First-principles data

gaseous SiF3(NEt2), name: (diethylamino)trifluorosilane by CCSD(T)//ωB97X-D3(BJ) (remark: not checked against measurements; the ion is at best metastable) => vertical electron detachment energy of the anion 1.64 eV
gaseous CoEt(CO)4, name: tetracarbonyl(ethyl)cobalt by ωB97M-V//ωB97X-D3(BJ) (remark: not checked against measurements; spin-contaminated) => E(neutral) − E(anion) at the rearranged anion geometry 2.34 eV